Simulation summary

When the fcc Rh Σ9 (221)[1-10] symmetrical tilt grain boundary containing Ru (on Rh sites, solute coverage 4.62 atoms/nm²) is calculated with PBEsol + Landauer transport (remark: the same calculation in r2SCAN missed its lab check on pure metals' clean boundaries; may not be converged), the solute-induced increase in specific grain boundary resistance is 0.075 fΩ m², the Sharvin-corrected specific resistance is 0.482 fΩ m², the electron reflection coefficient R (mean) is 52.0 % and the G/A (Landauer) is 1.078 ×10¹⁵ S/m².